DFT results

Formula; Case; Method; Remark; Result
isolated system of one neutral sulfur atom and one neutral calcium atom; lowest state identified, spin-unrestricted SCF; scalar-relativistic PBE0; unlike r2SCAN's; "net number of unpaired electrons at 0.7 Å 2; net number of unpaired electrons at 1.1 Å 0.00; net number of unpaired electrons at 1.3 Å 0.00"
an isolated pair of neutral Na and La atoms; lowest electronic state found, spin-unrestricted; scalar-relativistic MP2; unlike r2SCAN's; "net number of unpaired electrons at 0.8 Å 2; net number of unpaired electrons at 1.1 Å 2"
an isolated pair of neutral I and Bi atoms; lowest electronic state found, spin-unrestricted; scalar-relativistic Hartree-Fock; unlike r2SCAN's; "net number of unpaired electrons at 0.6 Å 2; net number of unpaired electrons at 0.7 Å 6; net number of unpaired electrons at 0.8 Å 6"
an isolated pair of neutral Ti and Cs atoms; lowest electronic state found, spin-unrestricted; scalar-relativistic r²SCAN; -; "net number of unpaired electrons at 0.8 Å 1; net number of unpaired electrons at 0.9 Å 1; net number of unpaired electrons at 1 Å 3; net number of unpaired electrons at 1.1 Å 3; net number of unpaired electrons at 1.2 Å 5; net number of unpaired electrons at 1.3 Å 5"
isolated system of one neutral sodium atom and one neutral arsenic atom; lowest state identified, spin-unrestricted SCF; scalar-relativistic PBE0; unlike r2SCAN's; net number of unpaired electrons at 1.6 Å 0.00
an isolated pair of neutral Na and Ge atoms; lowest electronic state found, spin-unrestricted; scalar-relativistic MP2; unlike r2SCAN's; "net number of unpaired electrons at 1 Å 3; net number of unpaired electrons at 1.1 Å 3; net number of unpaired electrons at 1.2 Å 3"
an isolated pair of neutral Ti and Rb atoms; lowest electronic state found, spin-unrestricted; scalar-relativistic r²SCAN; -; "net number of unpaired electrons at 0.25 Å 1; net number of unpaired electrons at 0.3 Å 3; net number of unpaired electrons at 0.4 Å 1; net number of unpaired electrons at 0.45 Å 1; net number of unpaired electrons at 0.5 Å 1; net number of unpaired electrons at 0.6 Å 1"
isolated system of one neutral nickel atom and one neutral cadmium atom; lowest state identified, spin-unrestricted SCF; scalar-relativistic CCSD(T); unlike r2SCAN's; net number of unpaired electrons at 1.8 Å 2